Task: estimate the HSE result for the aluminum-silicon pair (AlSi–SiN) in β-Si3N4 (nitrogen site having 3 silicon neighbours, mean distance 1.74 Å, excess of spin-up over spin-down worth 1 μB at charge -1 and 0 μB at charge -2) (remark: one charge is never the lowest (negative U); the pair isn't bound at some charges).
Answer: transition level above valence band (-1/-2) 3.45 eV and transition level below conduction band (-1/-2) 2.32 eV

Task: estimate the rev-vdW-DF2//r2SCAN+rVV10 result for the reaction Mg* + 2 F* + iPrOH(g) → Mg vacancy + MgF(OiPr)(g) + HF(g) at a top Mg atom (originally bonded to 5 F) on MgF2(110) (1.58 nm² slab cell) (remark: r2SCAN+rVV10 missed its lab check on which materials etch).
Answer: overall reaction energy per atom removed 6.08 eV